Computed values

Task: estimate the DFT-LDA result for LaSrMg4 (space group F-43m, no. 216).
Answer: density of states within about 0.2 eV of the Fermi energy 0.745 states/eV per atom

Q: What does HSE06 hybrid DFT give for Ti2AgAl3 (space group R-3m, no. 166)?
A: The cell volume per atom is 16.3 Å^3/atom.

Q: What does PET-OMAD-S (machine-learned potential) give for SrYScTe4 (space group P2/m) (+2.4% biaxial strain in the (001) plane, other dimensions held)?
A: The softest optical mode frequency at q = 0 (negative if unstable) is 46.38 cm⁻¹.

Q: What does MS1 give for TiNbCr4 (space group F-43m, no. 216)?
A: The density of states within about 0.2 eV of the Fermi energy is 0.593 states/eV per atom.